DFT results

Compound  Method  Remark  Specific heat capacity in the harmonic approximation at 500 K [J/g·K]  Specific heat capacity in the harmonic approximation at 600 K [J/g·K]
glassy Ta–Ga–Ti–Nb–O (18 at.% Ta, 5.9 at.% Ga, 5 at.% Ti, 2.2 at.% Nb and 69 at.% O)  r2SCAN+rVV10  a learned potential made the glass  0.420  0.436
a-Sb₄₃Si₂₀Te₃₇  r2SCAN+rVV10  a learned potential made the glass  0.232  0.234
amorphous Ta74Si26 oxide  r2SCAN+rVV10  a learned potential made the glass  0.401  0.419
glassy Ge–Si–Ti–O (18 at.% Ge, 8.7 at.% Si, 6.7 at.% Ti and 66.7 at.% O)  r2SCAN+rVV10  a learned potential made the glass  0.711  0.746